Relaxed structures from a DFT study of interstitial Au in Ga3AlP4 (P-43m)

They can include metastable forms and reference structures, such as a clean host or a free molecule. Learned potentials proposed many of the starting structures, and made any amorphous part.

A periodic cell (Al6AuGa18P24, charge +3), relaxed in r2SCAN:
49
Lattice="-5.4595 -5.4595 5.4595 -5.4595 5.4595 5.4595 -5.4595 0 -10.9189" pbc="T T T"
P -6.822 1.349 -6.827
Ga -8.109 -2.598 -5.698
Al -5.4 0.046 -5.484
Ga -8.198 2.697 -5.474
P -9.881 -3.849 -4.362
P -6.808 -1.294 -4.095
P -9.542 1.362 -4.108
P -12.274 4.084 -4.086
Au -7.874 -3.544 -3.262
Ga -2.676 -0.002 -2.752
Ga -10.903 2.692 -2.769
Ga -11.053 -2.619 -2.712
Ga -8.207 0.037 -2.705
Ga -5.394 2.656 -2.719
P -9.571 -1.348 -1.364
P -12.277 1.346 -1.413
P -6.806 1.363 -1.365
P -4.035 -1.29 -1.334
P -9.582 3.996 -1.288
P -6.691 -3.977 -1.221
Al -10.924 0.022 0.013
Al -5.457 0.02 0.008
Ga -8.21 -2.656 0.069
Ga -8.146 2.661 0.051
P -12.199 -1.47 1.331
P -9.501 -4.112 1.363
P -6.819 -1.317 1.38
P -9.528 1.329 1.385
P -4.081 1.371 1.366
P -6.804 4.065 1.375
Ga -5.485 -2.72 2.699
Ga -2.699 0.028 2.683
Ga -5.442 2.703 2.731
Ga -8.169 -0.003 2.762
Ga -10.728 2.763 2.757
Ga -13.43 -0.431 2.951
P -4.157 -1.29 4.034
P -6.824 -4.066 4.063
P -9.523 -1.396 4.075
P -6.823 1.38 4.09
P -4.076 4.07 4.076
Ga -8.189 -2.745 5.45
Ga -8.181 2.725 5.446
Al -5.515 5.363 5.357
Al -10.851 -0.112 5.489
Al -5.487 0.028 5.478
P -6.9 -1.303 6.795
P -9.569 1.409 6.807
Ga -8.247 0.017 8.171

A periodic cell (Al6AuGa18P24, charge +3, atomic moments summing to 1.2 μB), relaxed in r2SCAN with forces of up to 0.16 eV/Å left:
49
Lattice="-5.4595 -5.4595 5.4595 -5.4595 5.4595 5.4595 -5.4595 0 -10.9189" pbc="T T T"
P -6.828 1.327 -6.828
Ga -8.183 -2.646 -5.468
Ga -8.184 2.637 -5.457
Al -5.453 -0.002 -5.443
P -6.807 -1.362 -4.08
P -9.55 1.327 -4.091
P -9.618 -4.03 -4.028
Ga -10.83 2.799 -2.825
Ga -8.168 -0.01 -2.724
Ga -2.717 -0.014 -2.727
Ga -11.006 -2.656 -2.634
Ga -5.333 2.609 -2.616
P -6.795 -4.053 -1.356
P -9.53 -1.365 -1.362
P -4.086 -1.347 -1.372
P -12.227 1.419 -1.43
P -6.839 1.355 -1.35
P -9.559 4.089 -1.35
Ga -8.173 -2.72 0.01
Au -13.652 -0.048 0.016
Al -10.832 0.009 0.023
Al -5.455 -0.017 -0.005
Al -0.079 0.003 -0.028
Ga -8.177 2.733 0
P -9.522 -4.106 1.344
P -4.074 1.355 1.342
P -6.829 4.119 1.345
P -12.185 -1.429 1.45
P -1.385 -1.368 1.365
P -6.825 -1.349 1.361
P -9.532 1.399 1.38
Ga -5.57 2.614 2.612
Ga -5.484 -2.716 2.715
Ga -8.191 -0.012 2.714
Ga -2.749 -0.008 2.72
Ga -10.889 2.745 2.738
Ga -13.603 -0.006 2.835
P -4.182 4.036 4.009
P -6.839 -4.067 4.074
P -4.113 -1.36 4.076
P -9.536 -1.34 4.106
P -6.848 1.358 4.109
Al -5.464 -0.002 5.442
Ga -8.2 2.743 5.44
Ga -8.19 -2.728 5.451
Al -10.914 0.004 5.454
P -6.822 -1.37 6.806
P -9.579 1.41 6.807
Ga -8.226 0.002 8.076

A periodic cell (Al6AuGa18P24, charge +1), relaxed in r2SCAN with forces of up to 0.15 eV/Å left:
49
Lattice="-5.4595 -5.4595 5.4595 -5.4595 5.4595 5.4595 -5.4595 0 -10.9189" pbc="T T T"
P -6.824 1.337 -6.831
Ga -8.191 -2.656 -5.461
Al -5.454 -0.002 -5.452
Ga -8.179 2.661 -5.458
P -6.808 -1.358 -4.082
P -9.552 1.342 -4.094
P -4.068 1.344 -4.106
P -9.639 -4.014 -4.02
Ga -10.849 2.813 -2.817
Ga -8.177 -0.003 -2.727
Ga -2.719 -0.014 -2.732
Ga -10.993 -2.64 -2.639
Ga -5.37 2.632 -2.639
P -6.801 -4.072 -1.355
P -4.086 -1.363 -1.373
P -12.204 1.433 -1.443
P -9.549 4.095 -1.353
P -9.529 -1.354 -1.348
P -6.83 1.339 -1.341
Ga -8.177 -2.73 0.01
Au -13.645 -0.004 0.019
Al -10.867 0.011 0.013
Al -5.455 -0.027 -0.002
Al -0.044 0.015 -0.019
Ga -8.188 2.723 -0.005
P -1.38 -1.355 1.34
P -4.083 1.344 1.337
P -6.834 4.099 1.343
P -12.19 -1.446 1.445
P -6.826 -1.364 1.366
P -9.541 1.378 1.379
Ga -5.538 2.638 2.644
Ga -5.471 -2.723 2.723
Ga -8.194 -0.013 2.724
Ga -2.736 -0.006 2.716
Ga -10.904 2.737 2.731
Ga -13.633 0.015 2.801
P -4.169 4.024 4.011
P -6.834 -4.083 4.074
P -9.536 -1.359 4.113
P -4.106 -1.356 4.073
P -6.846 1.345 4.099
Al -5.458 0 5.445
Ga -8.196 2.73 5.443
Ga -8.183 -2.736 5.459
Al -10.916 -0.002 5.457
P -6.824 -1.361 6.805
P -9.574 1.39 6.807
Ga -8.202 0.015 8.111

A periodic cell (Al6AuGa18P24, charge -1), relaxed in r2SCAN with forces of up to 0.14 eV/Å left:
49
Lattice="-5.4595 -5.4595 5.4595 -5.4595 5.4595 5.4595 -5.4595 0 -10.9189" pbc="T T T"
Ga -8.164 -0.009 -8.206
P -6.822 1.352 -6.824
Ga -8.185 -2.662 -5.465
Al -5.451 0.005 -5.462
Ga -8.184 2.7 -5.462
P -6.812 -1.335 -4.08
P -4.038 1.309 -4.087
P -9.55 1.353 -4.102
P -9.648 -3.931 -3.988
Ga -10.84 2.867 -2.841
Ga -5.444 -2.717 -2.732
Ga -8.208 -0.008 -2.719
Ga -2.671 -0.033 -2.728
Ga -11 -2.583 -2.62
Ga -5.362 2.566 -2.615
P -12.186 1.517 -1.478
P -6.796 -4.069 -1.356
P -4.073 -1.376 -1.379
P -9.53 4.149 -1.388
P -9.56 -1.316 -1.295
P -6.843 1.308 -1.316
Ga -8.191 -2.738 0.011
Al -16.315 0.029 -0.025
Au -13.644 -0.016 0.014
Al -10.975 0.022 0.021
Al -5.455 -0.048 -0.004
Ga -8.221 2.719 -0.027
P -1.352 -1.315 1.288
P -4.072 1.308 1.313
P -6.83 4.044 1.322
P -6.837 -1.373 1.37
P -9.578 1.37 1.365
P -12.161 -1.511 1.492
Ga -5.544 2.571 2.616
Ga -5.471 -2.716 2.728
Ga -13.612 0.035 2.729
Ga -8.24 -0.029 2.721
P -4.205 3.958 3.969
P -6.798 -4.09 4.09
P -9.539 -1.412 4.131
P -4.102 -1.333 4.074
P -6.875 1.311 4.085
Ga -8.182 2.722 5.445
Ga -8.153 -2.743 5.481
Al -10.918 -0.015 5.455
Al -5.463 0.005 5.458
P -6.847 -1.31 6.84
P -9.584 1.392 6.809
Ga -8.223 0.036 8.181

A periodic cell (Al6AuGa18P24, atomic moments summing to 0.5 μB), relaxed in r2SCAN with forces of up to 0.11 eV/Å left:
49
Lattice="-5.4595 -5.4595 5.4595 -5.4595 5.4595 5.4595 -5.4595 0 -10.9189" pbc="T T T"
P -6.821 1.343 -6.828
Ga -8.188 -2.656 -5.464
Al -5.451 0.002 -5.457
Ga -8.183 2.675 -5.461
P -6.81 -1.344 -4.081
P -9.552 1.345 -4.096
P -4.053 1.328 -4.095
P -9.64 -3.978 -4.007
Ga -10.847 2.835 -2.827
Ga -5.446 -2.718 -2.731
Ga -8.193 -0.006 -2.722
Ga -2.695 -0.024 -2.731
Ga -10.993 -2.616 -2.631
Ga -5.37 2.602 -2.63
P -12.199 1.47 -1.457
P -6.797 -4.069 -1.354
P -4.081 -1.369 -1.377
P -9.54 4.118 -1.369
P -9.545 -1.336 -1.321
P -6.837 1.324 -1.329
Ga -8.184 -2.733 0.011
Au -13.646 -0.007 0.017
Al -10.918 0.016 0.018
Al -5.456 -0.037 -0.003
Ga -8.204 2.72 -0.013
P -1.366 -1.337 1.315
P -4.078 1.326 1.325
P -6.83 4.071 1.333
P -6.832 -1.368 1.369
P -9.56 1.376 1.374
P -12.181 -1.475 1.465
Ga -5.537 2.608 2.632
Ga -5.47 -2.718 2.725
Ga -8.216 -0.02 2.723
Ga -2.72 -0.007 2.713
Ga -13.622 0.023 2.771
P -4.182 3.994 3.992
P -6.816 -4.085 4.08
P -9.539 -1.386 4.12
P -4.104 -1.343 4.072
P -6.859 1.329 4.092
Al -5.453 -5.437 5.437
Ga -8.189 2.728 5.442
Ga -8.169 -2.739 5.468
Al -10.916 -0.009 5.456
Al -5.461 0.002 5.452
P -6.834 -1.339 6.821
P -9.579 1.393 6.806
Ga -8.212 0.025 8.14

A periodic cell (Al6AuGa18P24, charge +2, atomic moments summing to 0.6 μB), relaxed in r2SCAN with forces of up to 0.11 eV/Å left:
49
Lattice="-5.4595 -5.4595 5.4595 -5.4595 5.4595 5.4595 -5.4595 0 -10.9189" pbc="T T T"
P -6.825 1.36 -6.84
P -9.537 4.07 -6.839
Ga -8.129 -2.591 -5.691
Al -5.415 0.045 -5.496
Ga -8.195 2.701 -5.472
P -9.878 -3.864 -4.359
P -6.799 -1.295 -4.099
P -9.547 1.36 -4.11
P -12.28 4.082 -4.089
Au -7.868 -3.549 -3.264
Ga -2.689 0.005 -2.753
Ga -10.911 2.698 -2.771
Ga -11.044 -2.622 -2.72
Ga -8.202 0.038 -2.713
Ga -5.395 2.659 -2.719
P -9.567 -1.351 -1.365
P -12.274 1.354 -1.401
P -6.806 1.358 -1.363
P -4.034 -1.305 -1.336
P -9.583 4.002 -1.299
P -6.692 -4.015 -1.218
Al -10.92 0.023 0.018
Al -5.451 0.013 0.008
Ga -8.147 2.671 0.047
Ga -8.204 -2.673 0.06
P -12.202 -1.467 1.338
P -9.514 -4.117 1.354
P -6.818 -1.328 1.375
P -9.527 1.338 1.387
P -4.086 1.377 1.354
P -6.807 4.072 1.374
Ga -5.482 -2.724 2.703
Ga -2.711 0.03 2.68
Ga -5.447 2.708 2.73
Ga -10.743 2.78 2.747
Ga -8.166 -0.002 2.758
Ga -13.404 -0.41 2.987
P -4.146 -1.288 4.025
P -6.828 -4.078 4.062
P -9.524 -1.393 4.075
P -6.824 1.379 4.096
Ga -8.186 -2.742 5.449
Al -5.524 5.37 5.358
Al -10.835 -0.099 5.503
Al -5.484 0.025 5.467
Ga -8.182 2.721 5.458
P -6.895 -1.303 6.797
P -9.564 1.391 6.821
Ga -8.236 0.02 8.182

A periodic cell (Al6AuGa18P24, charge +2, atomic moments summing to 0.6 μB), relaxed in r2SCAN with forces of up to 0.11 eV/Å left:
49
Lattice="-5.4595 -5.4595 5.4595 -5.4595 5.4595 5.4595 -5.4595 0 -10.9189" pbc="T T T"
Al -5.464 -0.006 -10.904
P -6.873 1.384 -6.857
Ga -8.258 -2.758 -5.497
Al -5.616 -0.059 -5.513
Ga -8.215 2.734 -5.481
P -9.591 -4.085 -4.102
P -6.937 -1.394 -4.111
P -9.593 1.402 -4.134
P -4.491 1.153 -3.831
Ga -10.961 -2.741 -2.761
Ga -5.422 -2.616 -2.825
Ga -8.236 0.065 -2.794
Ga -13.649 -0.002 -2.726
Ga -10.955 2.733 -2.748
Ga -5.581 2.84 -2.623
Ga -2.635 -0.122 -2.493
P -15.014 -1.339 -1.358
P -9.634 -1.29 -1.437
P -12.312 1.381 -1.377
P -9.598 4.111 -1.377
P -4.152 -1.382 -1.3
P -6.898 1.378 -1.349
Ga -7.972 -2.341 -0.3
Al -10.97 0.037 0.002
Al -5.465 0.096 0.01
Ga -8.257 2.733 -0.007
Au -7.932 -4.656 0.56
P -12.312 -1.364 1.336
P -1.386 -1.353 1.356
P -6.792 -1.284 1.377
P -9.589 1.373 1.362
P -4.079 1.397 1.362
P -6.813 4.041 1.361
Ga -5.459 -2.731 2.713
Ga -13.708 -0.016 2.663
Ga -8.209 0.05 2.723
Ga -2.754 -0.011 2.714
Ga -5.402 2.709 2.782
P -12.212 1.321 3.958
P -6.798 -4.063 4.132
P -9.521 -1.368 4.078
P -4.127 -1.353 4.078
P -6.842 1.385 4.087
Al -5.481 0.005 5.447
Ga -8.18 -2.713 5.473
Al -10.818 -0.009 5.45
Ga -8.178 2.71 5.489
P -6.838 -1.347 6.819
P -9.549 1.369 6.836

A periodic cell (Al6AuGa18P24, charge +2, atomic moments summing to 0.6 μB), relaxed in r2SCAN with forces of up to 0.15 eV/Å left:
49
Lattice="-5.4595 -5.4595 5.4595 -5.4595 5.4595 5.4595 -5.4595 0 -10.9189" pbc="T T T"
P -6.769 1.366 -6.877
Ga -8.209 -2.671 -5.463
Ga -8.04 2.748 -5.513
Al -5.46 0.015 -5.447
Au -10.679 3.24 -4.686
P -9.425 1.237 -4.16
P -9.537 -4.055 -4.107
P -6.833 -1.349 -4.117
Ga -10.897 -2.695 -2.767
Ga -2.783 0.008 -2.769
Ga -8.088 -0.055 -2.611
Ga -10.649 2.449 -2.344
P -6.843 -4.089 -1.395
P -9.564 -1.363 -1.359
P -4.188 -1.337 -1.449
P -12.329 1.328 -1.311
P -6.807 1.408 -1.34
P -9.49 4.126 -1.303
Ga -8.191 -2.736 -0.02
Al -10.903 -0.019 0.036
Al -5.475 0.015 -0.006
Ga -8.149 2.739 0.059
P -1.738 -1.05 1.066
P -9.567 -4.064 1.345
P -6.849 -1.347 1.329
P -4.144 1.417 1.349
P -12.262 -1.369 1.384
P -9.552 1.377 1.359
P -6.831 4.145 1.37
Ga -10.898 -2.723 2.738
Ga -5.481 -2.694 2.659
Ga -13.641 0.003 2.701
Ga -8.196 0.001 2.71
Ga -10.959 2.714 2.679
Ga -5.494 2.777 2.695
Ga -2.831 0.129 2.786
P -6.897 -4.029 4.016
P -4.116 -1.367 4.052
P -9.559 -1.338 4.082
P -6.838 1.396 4.071
Al -5.407 -5.247 5.32
Ga -8.341 2.72 5.328
Ga -8.228 -2.7 5.446
Al -10.94 0.012 5.426
Al -5.486 -0.024 5.412
P -6.821 -1.368 6.788
P -9.583 1.379 6.797
Ga -8.139 0.052 8.09
P -9.516 -1.326 9.477

A periodic cell (Al6AuGa18P24, charge +1), relaxed in r2SCAN:
49
Lattice="-5.4595 -5.4595 5.4595 -5.4595 5.4595 5.4595 -5.4595 0 -10.9189" pbc="T T T"
Ga -8.161 -0.045 -8.187
P -9.54 -1.386 -6.832
P -6.82 1.35 -6.838
Ga -8.174 -2.765 -5.489
Al -5.464 -0.018 -5.487
Ga -8.176 2.714 -5.481
P -9.537 -4.103 -4.109
P -12.234 -1.361 -4.084
P -6.81 -1.402 -4.135
P -9.568 1.366 -4.141
Ga -8.294 -0.116 -2.863
Ga -10.92 2.713 -2.756
Ga -10.909 -2.766 -2.739
Ga -13.617 -0.01 -2.744
Ga -2.796 0.065 -2.658
P -6.921 1.204 -1.466
P -9.562 -1.407 -1.373
P -4.091 -1.392 -1.372
P -14.971 -1.349 -1.361
P -12.265 1.352 -1.389
P -9.563 4.098 -1.41
Au -5.661 2.9 -0.269
Ga -8.166 -2.741 -0.027
Al -16.354 -0.013 -0.001
Al -10.918 -0.019 -0.033
Al -5.465 -0.048 -0.026
Ga -8.303 2.713 -0.026
P -9.534 -4.117 1.319
P -12.294 -1.36 1.334
P -6.802 -1.397 1.348
P -9.578 1.348 1.35
P -4.065 1.354 1.361
P -6.865 4.156 1.465
Ga -10.909 -2.747 2.592
Ga -8.09 0.079 2.618
Ga -5.437 -2.74 2.724
Ga -13.638 -0.003 2.713
Ga -10.921 2.721 2.72
Ga -5.428 2.749 2.785
P -9.396 -1.291 4.031
P -6.787 -4.103 4.092
P -12.272 1.355 4.074
P -6.805 1.366 4.088
Al -5.449 -0.015 5.428
Ga -8.087 -2.715 5.459
Al -10.877 0.07 5.463
Ga -8.173 2.721 5.451
P -9.514 1.374 6.835
P -6.808 4.082 6.8

A periodic cell (Al6AuGa18P24, charge +1), relaxed in r2SCAN:
49
Lattice="-5.4595 -5.4595 5.4595 -5.4595 5.4595 5.4595 -5.4595 0 -10.9189" pbc="T T T"
P -6.835 1.349 -6.837
Ga -8.253 -2.509 -5.488
Al -5.459 0.029 -5.455
Ga -8.187 2.691 -5.473
P -6.804 -1.328 -4.086
P -9.548 1.359 -4.101
P -9.773 -4.057 -4.02
Ga -10.868 2.803 -2.802
Ga -8.164 0.032 -2.735
Ga -2.729 -0.024 -2.738
Ga -10.997 -2.625 -2.645
Ga -5.369 2.689 -2.646
P -12.182 1.338 -1.518
P -15.001 -1.353 -1.36
P -9.467 -1.395 -1.391
P -4.101 -1.375 -1.377
P -6.81 1.361 -1.35
P -9.575 4.044 -1.301
Ga -8.159 -2.742 0.03
Al -10.751 -0.043 -0.044
Al -5.451 -0.014 0.001
Al -0.057 -0.002 -0.027
Ga -8.155 2.703 0.036
Au -13.149 0.607 0.579
P -1.391 -1.373 1.335
P -4.096 1.372 1.349
P -9.535 -4.102 1.366
P -12.191 -1.497 1.36
P -6.817 -1.361 1.368
P -9.521 1.354 1.386
P -6.812 4.09 1.369
Ga -5.475 -2.747 2.705
Ga -8.159 -0.004 2.743
Ga -2.723 0.017 2.683
Ga -10.919 2.714 2.719
Ga -5.447 2.732 2.731
Ga -13.694 -0.02 2.943
P -4.142 -1.313 4.028
P -6.841 -4.094 4.062
P -9.514 -1.355 4.117
P -12.25 1.367 4.137
P -6.817 1.377 4.093
Ga -8.204 2.714 5.439
Ga -8.176 -2.75 5.455
Al -10.899 -0.02 5.476
Al -5.475 0.019 5.46
P -6.834 -1.364 6.797
P -9.562 1.371 6.813
Ga -8.199 -0.006 8.132

A periodic cell (Al6AuGa18P24, atomic moments summing to 0.5 μB), relaxed in r2SCAN with forces of up to 0.20 eV/Å left:
49
Lattice="-5.4595 -5.4595 5.4595 -5.4595 5.4595 5.4595 -5.4595 0 -10.9189" pbc="T T T"
P -6.86 1.314 -6.849
Ga -8.163 -2.843 -5.592
Al -10.896 -0.032 -5.465
Al -5.382 0.023 -5.549
Ga -8.145 2.752 -5.492
P -6.474 -1.688 -4.452
P -9.629 1.488 -4.177
P -9.528 -4.137 -4.149
P -4.085 1.297 -4.06
Ga -10.965 -2.837 -2.786
Au -7.926 -1.327 -2.75
Ga -11 2.823 -2.799
Ga -2.714 -0.024 -2.689
Ga -8.884 0.807 -2.074
P -12.269 1.297 -1.503
P -4.088 -1.403 -1.381
P -9.499 4.096 -1.43
P -6.759 1.484 -1.314
P -9.685 -1.608 -1.23
Al -10.859 0.068 -0.061
Al -5.466 -0.024 -0.037
Ga -8.143 -2.858 0.054
Ga -8.129 2.816 0.061
P -6.778 -1.426 1.331
P -12.22 -1.343 1.295
P -1.424 -1.309 1.311
P -9.408 1.285 1.346
P -4.112 1.354 1.333
P -6.783 4.141 1.414
Ga -5.426 -2.772 2.701
Ga -10.889 -2.707 2.679
Ga -8.101 -0.077 2.719
Ga -13.598 -0.029 2.668
Ga -2.781 -0.01 2.706
Ga -10.782 2.6 2.691
Ga -5.449 2.711 2.721
P -6.801 -4.107 4.075
P -9.513 -1.386 4.072
P -4.088 -1.402 4.074
P -12.236 1.305 4.066
P -6.794 1.332 4.083
Ga -8.176 -2.771 5.428
Al -10.877 -0.032 5.442
Ga -8.176 2.705 5.433
Al -5.443 5.435 5.416
P -6.806 -1.421 6.779
P -9.52 1.337 6.791
Ga -8.175 -0.068 8.109
P -9.529 -1.382 9.513

A periodic cell (Al6AuGa18P24, atomic moments summing to 0.5 μB), relaxed in r2SCAN with forces of up to 0.24 eV/Å left:
49
Lattice="-5.4595 -5.4595 5.4595 -5.4595 5.4595 5.4595 -5.4595 0 -10.9189" pbc="T T T"
Ga -8.177 -0.05 -8.162
P -9.558 -1.406 -6.811
P -6.81 1.316 -6.823
P -9.538 4.038 -6.832
Al -5.44 -0.044 -5.479
Ga -8.192 2.677 -5.497
Ga -8.18 -2.724 -5.432
Al -10.838 5.386 -5.416
P -9.535 -4.094 -4.083
P -6.81 -1.376 -4.09
P -9.561 1.337 -4.118
P -4.072 1.333 -4.143
P -12.274 4.079 -4.099
P -12.218 -1.296 -3.937
Ga -2.71 -0.132 -2.855
Ga -5.523 2.694 -2.851
Ga -8.196 -0.027 -2.759
Ga -10.899 -2.769 -2.688
Ga -10.914 2.712 -2.749
Ga -13.618 0.069 -2.639
P -9.531 -1.384 -1.363
P -4.06 -1.38 -1.398
P -6.812 1.334 -1.435
P -9.543 4.086 -1.417
P -12.26 1.412 -1.312
Al -5.437 -0.006 -0.064
Ga -8.183 2.691 -0.112
Ga -8.159 -2.75 -0.028
Al -10.908 -0.015 -0.021
P -12.321 -1.376 1.29
P -6.783 -1.379 1.313
P -9.553 1.405 1.278
P -6.821 3.972 1.274
P -4.174 1.262 1.47
Ga -5.347 -2.766 2.632
Ga -8.173 0.061 2.6
Ga -13.626 -0.006 2.719
Ga -10.906 2.71 2.722
Ga -5.531 2.669 2.781
P -6.492 -4.452 3.793
P -9.713 -1.201 3.84
Au -7.977 -2.746 4.097
P -12.249 1.338 4.1
P -6.863 1.307 4.107
Ga -8.15 2.733 5.422
Al -10.879 -0.04 5.506
Al -5.48 -0.042 5.457
Ga -8.812 -2.134 6.273
P -9.451 1.359 6.763

A periodic cell (Al6AuGa18P24, charge -1), relaxed in r2SCAN with forces of up to 0.14 eV/Å left:
49
Lattice="-5.4595 -5.4595 5.4595 -5.4595 5.4595 5.4595 -5.4595 0 -10.9189" pbc="T T T"
P -6.781 1.409 -6.921
P -9.477 -1.26 -6.796
Ga -8.169 2.771 -5.599
Ga -8.163 -2.659 -5.479
Al -5.423 0.052 -5.522
P -9.556 -4.057 -4.186
P -9.544 1.482 -4.208
P -6.788 -1.306 -4.149
P -4.116 1.353 -4.08
Ga -10.969 -2.656 -2.884
Ga -8.187 0.108 -2.869
Ga -10.898 2.784 -2.777
Ga -2.787 -0.074 -2.708
P -9.791 -1.057 -1.668
P -6.812 1.375 -1.424
P -12.297 1.45 -1.413
P -9.526 4.127 -1.419
P -4.131 -1.412 -1.333
Au -8.439 -2.776 -1.015
Ga -8.165 2.717 -0.069
Al -5.477 0.012 -0.016
Al -10.962 0.091 -0.043
Ga -7.2 -3.603 0.984
P -12.264 -1.386 1.245
P -1.339 -1.315 1.316
P -9.522 1.379 1.301
P -4.073 1.386 1.297
P -6.843 4.054 1.341
P -6.751 -1.274 1.455
Ga -13.656 -0.048 2.572
Ga -10.88 2.749 2.638
Ga -10.91 -2.706 2.691
Ga -8.207 0.03 2.737
Ga -2.698 0.048 2.67
Ga -5.454 2.716 2.67
Ga -5.339 -2.638 2.796
P -12.162 1.227 3.835
P -6.829 -4.069 4.039
P -9.602 -1.321 4.083
P -6.826 1.406 4.067
Al -5.449 -5.426 5.379
Ga -8.213 -2.705 5.362
Al -5.452 0.069 5.421
Al -10.957 0.067 5.519
Ga -8.156 2.746 5.455
P -6.87 -1.318 6.691
P -9.497 1.417 6.826
Ga -8.151 0.034 8.141
P -9.547 -1.329 9.462

A periodic cell (Al6AuGa18P24, charge -1), relaxed in r2SCAN with forces of up to 0.15 eV/Å left:
49
Lattice="-5.4595 -5.4595 5.4595 -5.4595 5.4595 5.4595 -5.4595 0 -10.9189" pbc="T T T"
Ga -8.23 -0.125 -8.084
P -6.858 1.306 -6.798
P -9.559 -1.479 -6.736
Ga -8.229 2.666 -5.453
Ga -8.218 -2.835 -5.41
Al -5.511 -0.062 -5.45
P -9.607 -4.162 -4.063
P -6.884 -1.414 -4.084
P -9.61 1.317 -4.108
P -4.15 1.297 -4.099
P -12.33 -1.415 -4.008
Ga -2.772 -0.097 -2.772
Ga -5.503 2.685 -2.753
Ga -10.958 -2.78 -2.701
Ga -5.521 -2.759 -2.721
Ga -8.254 -0.039 -2.738
Ga -10.964 2.667 -2.73
P -9.599 -1.41 -1.351
P -4.152 -1.402 -1.361
P -12.331 1.31 -1.361
P -6.871 1.319 -1.39
P -9.604 4.055 -1.38
Ga -8.222 2.703 -0.055
Ga -8.26 -2.801 -0.007
Al -5.544 -0.07 0.002
Al -10.977 -0.043 -0.01
Au -2.651 1.839 0.376
P -6.914 -1.428 1.32
P -9.646 1.411 1.278
P -6.855 4.036 1.316
P -12.334 -1.417 1.354
P -4.393 1.076 1.655
Ga -8.286 0.082 2.613
Ga -5.455 -2.736 2.695
Ga -13.692 -0.056 2.729
Ga -5.552 2.729 2.787
P -6.755 -4.288 3.981
P -9.66 -1.31 3.975
P -12.341 1.321 4.09
P -6.916 1.371 4.116
P -4.117 4.028 4.11
Ga -7.319 -1.733 4.42
Al -10.949 -0.036 5.434
Al -5.542 -0.074 5.455
Ga -8.255 2.704 5.476
Al -5.484 5.365 5.481
P -9.588 1.305 6.809
P -6.877 4.034 6.854
Ga -8.245 -0.054 8.196

A periodic cell (Al6AuGa18P24, charge +3), relaxed in r2SCAN with forces of up to 0.11 eV/Å left:
49
Lattice="-5.4595 -5.4595 5.4595 -5.4595 5.4595 5.4595 -5.4595 0 -10.9189" pbc="T T T"
P -6.858 1.342 -6.827
Ga -7.978 -2.411 -5.701
Al -5.442 0.065 -5.451
Ga -8.224 2.696 -5.485
P -9.993 -4.065 -4.147
P -6.755 -1.32 -4.081
P -9.537 1.351 -4.098
Ga -2.748 -0.029 -2.762
Ga -10.825 2.792 -2.81
Ga -8.159 0.02 -2.749
Ga -11.019 -2.613 -2.61
Ga -5.322 2.675 -2.613
P -9.474 -1.383 -1.39
P -4.097 -1.363 -1.381
P -12.228 1.333 -1.428
P -6.821 1.377 -1.372
P -9.574 4.062 -1.299
Ga -8.148 -2.726 0.02
Al -10.748 -0.013 -0.01
Al -5.451 -0.009 -0.012
Ga -8.146 2.701 0.046
Au -13.401 0.672 0.703
P -9.522 -4.073 1.347
P -12.209 -1.441 1.311
P -4.105 1.374 1.337
P -6.806 -1.359 1.364
P -1.423 -1.41 1.388
P -9.505 1.354 1.393
P -6.805 4.098 1.367
Ga -5.478 -2.75 2.703
Ga -8.142 -0.008 2.742
Ga -2.76 0.03 2.676
Ga -10.873 2.713 2.718
Ga -5.466 2.708 2.711
Ga -13.379 -0.257 3.069
P -6.88 -4.08 4.037
P -9.503 -1.333 4.127
P -4.158 -1.323 4.055
P -6.814 1.372 4.098
P -4.112 4.08 4.078
P -12.196 1.388 4.155
Al -5.633 5.356 5.337
Ga -8.216 2.703 5.418
Ga -8.188 -2.743 5.461
Al -10.868 -0.008 5.509
Al -5.481 0.024 5.478
P -6.843 -1.357 6.813
P -9.536 1.382 6.842
Ga -8.225 -0.014 8.159

A periodic cell (Al6AuGa18P24, charge +1), relaxed in r2SCAN:
49
Lattice="-5.4595 -5.4595 5.4595 -5.4595 5.4595 5.4595 -5.4595 0 -10.9189" pbc="T T T"
P -6.856 1.36 -6.876
Ga -8.176 -2.785 -5.572
Al -5.428 0.073 -5.535
Ga -8.178 2.757 -5.527
P -6.574 -1.56 -4.366
P -9.627 1.445 -4.189
P -9.541 -4.09 -4.13
P -4.114 1.338 -4.067
Ga -10.978 -2.754 -2.797
Ga -10.963 2.778 -2.759
Ga -2.703 -0.01 -2.728
Ga -8.455 0.365 -2.576
Au -7.654 -1.906 -2.328
P -12.281 1.324 -1.455
P -4.057 -1.377 -1.38
P -9.558 4.101 -1.396
P -9.75 -1.394 -1.279
P -6.806 1.447 -1.349
Al -5.463 -0.018 -0.041
Al -10.98 0.08 0.045
Ga -8.17 2.802 0
Ga -8.184 -2.781 0.122
P -12.301 -1.364 1.334
P -1.372 -1.336 1.331
P -9.418 1.28 1.304
P -4.105 1.359 1.321
P -6.773 -1.394 1.36
P -6.803 4.117 1.361
Ga -5.419 -2.762 2.711
Ga -10.919 -2.687 2.697
Ga -8.123 -0.053 2.729
Ga -13.66 -0.025 2.695
Ga -2.757 -0.008 2.686
Ga -10.68 2.626 2.661
Ga -5.452 2.718 2.698
P -6.811 -4.095 4.064
P -9.541 -1.368 4.068
P -4.086 -1.375 4.062
P -12.244 1.296 4.07
P -6.807 1.361 4.067
Ga -8.193 -2.756 5.412
Al -5.468 -0.029 5.413
Ga -8.156 2.724 5.442
Al -10.862 -0.011 5.472
P -6.836 -1.387 6.758
P -9.513 1.363 6.801
Ga -8.177 -0.042 8.128
P -9.555 -1.36 9.507
Al -10.91 0.003 10.884
